Calculated properties

r2SCAN run on Zr2Co3Zn (R-3m) finished: NN Co–Co separation = 2.46 angstrom, Co–Zn nearest-neighbor distance = 2.54 angstrom, Zr–Co nearest-neighbor distance = 2.87 angstrom
r²SCAN+rVV10 run on Ba5SrBi4 (C2/m) finished: Ba–Bi nearest-neighbor distance = 3.46 angstrom, Sr–Bi nearest-neighbor distance = 3.59 angstrom